First-principles data

Calculations on amorphous Si4O5N2 with one added Ti atom (charge state +1, averaged over the lowest-energy site in each cell) with r²SCAN (remark: this method missed its lab check; a learned potential made the glass) yield a distance from Ti to its nearest neighbor of 1.89 Å.